Calculated properties

With r²SCAN+D3(BJ), we obtain for a Ge$_\text{P}$ center in H10 Mg1 O10 P2 [P$\bar{1}$, No. 2] (1 out of 4) a net spin magnetic moment per cell of 1 Bohr magnetons and a maximum local spin moment of 0.105 Bohr magnetons.
With TASK, we obtain for a Ga$_\text{In}$ center in double perovskite Ca$_2$OsInO$_6$ (1 out of 4) (remark: not the ground state) a net spin magnetic moment per cell of 12 Bohr magnetons and a maximum local spin moment of 2.292 Bohr magnetons.